* adlayer of Cp on Si-terminated C49-TiSi2(021) (axes a < c < b), cell cross-section 1.9 nm^2: rev-vdW-DF2 Φ at 3.7 adsorbates per nm² 4.33 eV, adsorbate Bader charge, averaged over the adlayer, at 3.7 adsorbates/nm² -0.61 e, Φ at 4.2 adsorbates per nm² 4.18 eV, adsorbate Bader charge, averaged over the adlayer, at 4.2 adsorbates/nm² -0.62 e, Φ at 4.7 adsorbates per nm² 4.26 eV, adsorbate Bader charge, averaged over the adlayer, at 4.7 adsorbates/nm² -0.79 e
* indium gallium zinc oxide (P2/m, No. 10), Os replacing Ga (Os_Ga), Ga and Zn ordered in rows, charge +2, spin 1/2, about Cs symmetry, nucleus: Zn with 4 O at 1.92 to 2.05 Å, 3.26 Å from the atom with the most spin, mean of 2 alike: PBEsol on HSE06 geometries (remark: the isotropic part lacks core polarization) isotropic hyperfine coupling constant of ⁶⁷Zn 11.5 MHz, ⁶⁷Zn anisotropic hyperfine constant b (A∥ = a + 2b) 0.46 MHz
* the gas-phase reaction AlMe2(Me-amd) → AlMe2 + Me-amd, Me-amd: N,N'-dimethylacetamidinato: a collision-limit estimate on CCSD(T)//PBE0-D3(BJ) (remark: not checked against measurements; the program warned about an electronic state) maximum possible log10 k∞ at 200 °C, k∞ in s⁻¹ -37.6, maximum possible log10 k∞ at 300 °C, k∞ in s⁻¹ -27.6, maximum possible log10 k∞ at 400 °C, k∞ in s⁻¹ -20.5
* cubic In2O3 (Ia-3) doped with 1.9×10²¹ cm⁻³ Ti (6.25% of the In sites), periodic neutral impurity centers of point group 2, first coordination shell of 6 O, pristine r2SCAN lattice vectors, non-SOC calculation: LAK on r²SCAN geometries (remark: not checked against measurements; another form is close in energy, and other methods may prefer it) unfolded spectral weight at the Fermi level 65 %, Ti character of the band at the Fermi surface 21 %, projection of the pristine host band onto the atom the dopant replaces, at the Fermi surface 3.4 %
* amorphous In-Ga-Zn oxide (In:Ga:Zn = 2:2:1), O atom (bonded to 2 In and 1 Ga at 1.82 to 2.23 Å), defect-free, quenched sample 2: LAK on r²SCAN geometries (remark: such values missed their lab check; a learned potential made the glass) electric quadrupole coupling constant C_Q of the O-17 nucleus 4.53 MHz
* amorphous HfO2 with 6.7 OH per 100 Å² of surface, reaction Hf(NEtMe)4 → HfC12H32N4(H)* (in which the surface's O-H bond parts, with what it took from the surface in brackets; Hf(NEtMe)4 = tetrakis(ethylmethylamido)hafnium) at a full inhibitor layer of bis(dimethylamino)dimethylsilane (bound by SiMe2(NMe2)2 + H* → SiC4H12N* + C2H7N; 1.7 per nm²), simulation cell cross-section 1.19 nm²: r²SCAN+rVV10 (remark: one patch of a glass that a learned potential made) reacting N-H distance at the transition state 1.32 Å, reacting O-H distance at the transition state 1.21 Å, reacting Hf-O distance at the transition state 4.48 Å
* tantalum heminitride (P-31m, No. 162), interstitial Co atom (Co_i): r2SCAN (remark: not checked against measurements) impurity formation energy of Co with μ_Co = E_bulk(Co) 3.75 eV
* cobalt metal (P63/mmc, No. 194), freestanding 1.78-nm-thick (0001)-oriented thin film, thickness of 9 atomic planes: RPBE on rescaled PBEsol geometries N(E_F) 0.857 states/(eV atom)